DFT results

IGZO (space group P2/m), interstitial fluorine atom adjacent to fluorine at the oxygen position (F_{i}–F_{O}), cation-ordered cell, O site with 2 Ga + 2 Zn neighbours and average bond length 1.99 Å, M = 1 μB at charge +1, M = 0 μB at charge 0
functional: r²SCAN
remark: one charge would lose its carrier to a band; such values missed their lab check
effective phonon energy ħΩ in charge state +1, along the +1/0 configuration coordinate: 12 meV
lattice relaxation energy in charge state 0, starting from the relaxed structure of charge state +1: 0.38 eV
S_HR in charge state 0, from the geometry of charge state +1: 10
effective phonon energy ħΩ in charge state 0, along the +1/0 configuration coordinate: 19 meV
emission FWHM at 0 K for electron capture in charge state +1: 0.35 eV

wurtzite gallium nitride (space group P63mc), lithium at the gallium position adjacent to aluminum at the gallium position (Li_{Ga}–Al_{Ga}), net spin moment: 3 μB for charge +1, 2 μB for charge 0
functional: DD-r²SCAN
remark: the same atoms are lower as another defect; the spin is unsure; such values missed their lab check
effective phonon energy ħΩ in charge state +1, along the +1/0 configuration coordinate: 34 meV
lattice relaxation energy in charge state 0, starting from the relaxed structure of charge state +1: 0.64 eV
S_HR in charge state 0, from the geometry of charge state +1: 14
effective phonon energy ħΩ in charge state 0, along the +1/0 configuration coordinate: 39 meV

alpha-quartz germanium dioxide (space group P3121), germanium vacancy defect (Vac_{Ge}), N↑ − N↓ equivalent to 1 μB at q = -1 and 0 μB at q = -2, higher-lying local minimum at q = -1
functional: r²SCAN
remark: one charge is never the lowest (negative U); one vibration describes it poorly; such values missed their lab check
effective phonon energy ħΩ in charge state -1, along the -1/-2 configuration coordinate: 21 meV
S_HR in charge state -2, from the geometry of charge state -1: 34
effective phonon energy ħΩ in charge state -2, along the -1/-2 configuration coordinate: 44 meV

ferroelectric orthorhombic hafnium oxide, strontium at the hafnium position (Sr_{Hf}), net spin moment: 1 μB for charge -1, 0 μB for charge -2
functional: HSE
remark: one charge is never the lowest (negative U); such values missed their lab check
effective phonon energy ħΩ in charge state -1, along the -1/-2 configuration coordinate: 29 meV
lattice relaxation energy in charge state -2, starting from the relaxed structure of charge state -1: 1.64 eV
S_HR in charge state -2, from the geometry of charge state -1: 48
effective phonon energy ħΩ in charge state -2, along the -1/-2 configuration coordinate: 31 meV
emission FWHM at 0 K for electron capture in charge state -1: 0.63 eV

ZB gallium arsenide, interstitial platinum atom (Pt_{i}), net spin moment: 1 μB for charge +1, 0 μB for charge 0
functional: HSE
remark: such values missed their lab check
effective phonon energy ħΩ in charge state +1, along the +1/0 configuration coordinate: 9 meV
lattice relaxation energy in charge state 0, starting from the relaxed structure of charge state +1: 0.27 eV
S_HR in charge state 0, from the geometry of charge state +1: 25
effective phonon energy ħΩ in charge state 0, along the +1/0 configuration coordinate: 11 meV
emission FWHM at 0 K for electron capture in charge state +1: 0.12 eV